formula	symmetry	system	functional	remark	maximum zone-center phonon frequency (no LO-TO splitting) [cm⁻¹]
rhombohedral Ga₄Pd₂Sc	R3̄m, No. 166	-	PBEsol	without LO-TO splitting	263
monoclinic P₄SO₆	P2₁/c, No. 14	at 2 GPa	PET-OMat-S+D3(BJ) (machine-learned potential)	without LO-TO splitting	919
tetragonal InAgCoMg	P4̄2m, No. 111	-	MACE-MPA-0 (machine-learned potential)	without LO-TO splitting	255
C26H17F2NO4	P-1	at 4 GPa	rVV10	without LO-TO splitting	3227
HgPbZn8Se6Te4	C2	-	PET-OMat-S (machine-learned potential)	without LO-TO splitting	205
CaAgAs2	P4/nmm	-	PET-MAD-S 1.6 (machine-learned potential)	doubtful: it relaxed to a cell whose proportions differ from the given one's by over 8%; without LO-TO splitting	183
C2N2Se	Cmce	-	rVV10	without LO-TO splitting	2180
Zn3Sn3Se5Te	C2/m	-	PET-OMAD-S (machine-learned potential)	without LO-TO splitting	168
rhombohedral RbIBr₆	R3̄m, No. 166	-	PBEsol	without LO-TO splitting	188
tetragonal GeSiO₄	I4₁md, No. 109	-1.5% biaxial strain in the (001) plane	PBEsol	without LO-TO splitting	909
trigonal Bi₂PrZn₃	P3̄m1, No. 164	-	MACE-MPA-0 (machine-learned potential)	without LO-TO splitting	121
tetragonal AlNi₂Mn	P4/mmm, No. 123	-	LDA	without LO-TO splitting	358